First-principles data

amorphous form of InGaZnO4, O atom (bonded to 1 Ga and 2 Zn; to 1 In, 1 Ga and 2 Zn without the defect; 3.53 Å from the defect) at interstitial H (charge -1; as H on metal; nearest metals In at 1.8 Å, In at 2.0 Å, Ga at 2.7 Å, Zn at 2.7 Å and Zn at 3.0 Å) | DFT-r2SCAN (remark: not checked against measurements; a learned potential made the glass; usually not the lowest form at this charge; includes a lasting rearrangement of the glass; without the cell's charged background, about 0.2 eV higher per unit of positive charge; with the core hole its sign may differ) | initial-state contribution to the O 1s binding energy shift from the average over O atoms in the defect-free film -0.39 eV | ΔEB(O 1s, initial state) with respect to the same site in the defect-free cell 0.11 eV